Computed values

crystal, space group, case, method, remark, result
Y2Sc2O4(OH)2Se, R-3m, (0001) surface, band alignment in G0W0 (on r2SCAN's bands), -, G0W0 ionization potential 2.38 eV; EA (G0W0) -0.87 eV
Ag1 C1 O2(001) surface, No. 14, -, band alignment in G0W0 (on r2SCAN's bands), the crystal distorts in a learned potential, "G0W0 ionization potential 7.24 eV; E_vac − E_CBM (G0W0, most stable face) 2.84 eV"
As1 Ge1 In1 O6(100) surface, No. 102, -, band alignment in G0W0 (on r2SCAN's bands), a learned potential puts a cut that couldn't be used 0.10 J/m² lower, "G0W0 ionization potential 9.36 eV; E_vac − E_CBM (G0W0, most stable face) 6.44 eV"
As1 Cs3 Ge1 Li2 P2(001) surface, No. 21, -, band alignment in G0W0 (on r2SCAN's bands), -, "G0W0 ionization potential 2.07 eV; E_vac − E_CBM (G0W0, most stable face) 0.59 eV"
La16Ga8AsN23, P2, (10-1) surface, band alignment in G0W0 (on r2SCAN's bands), from the mean of two faces 0.4 eV apart, "G0W0 ionization potential 4.26 eV; E_vac − E_CBM (G0W0, most stable face) 2.18 eV"
NaPtAsS2, P21, "(001) surface, against: InP", band alignment in G0W0 (on r2SCAN's bands), -, G0W0 ionization potential 5.33 eV; EA (G0W0) 2.67 eV; E_CBM − E_CBM(InP) for the most stable facet in G₀W₀ 1.86 eV; G0W0 hole injection barrier from InP at the lowest-energy surface -0.65 eV; lower of the electron and hole barriers from InP (G0W0) -0.65 eV
Na1 Te2 Y1(10-14) surface, No. 166, -, band alignment in G0W0 (on r2SCAN's bands), about 1.7 eV less on a face of like energy, "G0W0 ionization potential 5.87 eV; E_vac − E_CBM (G0W0, most stable face) 3.43 eV"
GeAs2O7, C2, (100) surface, band alignment in G0W0 (on r2SCAN's bands), -, "G0W0 ionization potential 11.85 eV; E_vac − E_CBM (G0W0, most stable face) 6.31 eV"
Cd1 Na1 O12 P3 Tl2(110) surface, No. 15, -, band alignment in G0W0 (on r2SCAN's bands), -, "G0W0 ionization potential 8.91 eV; E_vac − E_CBM (G0W0, most stable face) 4.73 eV"
trirutile Al2TeO6(110) surface, -, -, band alignment in G0W0 (on r2SCAN's bands), -, G0W0 ionization potential 10.09 eV; EA (G0W0) 4.74 eV
In(HF)(HF2)F2, P-1, (001) surface, band alignment in G0W0 (on r2SCAN's bands), -, "G0W0 ionization potential 13.35 eV; E_vac − E_CBM (G0W0, most stable face) 3.51 eV"
As1 Cs2 Li1 Mg1 Te1(001) surface, No. 11, -, band alignment in G0W0 (on r2SCAN's bands), -, "G0W0 ionization potential 2.64 eV; E_vac − E_CBM (G0W0, most stable face) -0.12 eV"
KB5C, P4mm, (110) surface, band alignment in G0W0 (on r2SCAN's bands), a learned potential puts a cut that couldn't be used 0.43 J/m² lower, "G0W0 ionization potential 4.40 eV; E_vac − E_CBM (G0W0, most stable face) 2.34 eV"
Ge2 S1 Se3(010) surface, No. 3, -, "G0W0 from r2SCAN, with the vacuum from r2SCAN", about 0.5 eV more on a face of like energy, G0W0 ionization potential 6.59 eV; EA (G0W0) 4.32 eV
MgCdGe2N4, Pc, "(010) surface, against: water", band alignment in G0W0 (on r2SCAN's bands), -, G0W0 ionization potential 6.79 eV; EA (G0W0) 3.55 eV; G₀W₀ band-edge margin for HER at pH 7 0.47 eV; depth of the G₀W₀ valence band maximum below the water oxidation level at pH 7 1.54 eV; limiting driving force for water splitting at pH 7 on the most stable surface (G0W0) 0.47 eV
Cs4Li2MgHfAs4, I-42m, (001) surface, band alignment in G0W0 (on r2SCAN's bands), -, "G0W0 ionization potential 2.20 eV; E_vac − E_CBM (G0W0, most stable face) 0.12 eV"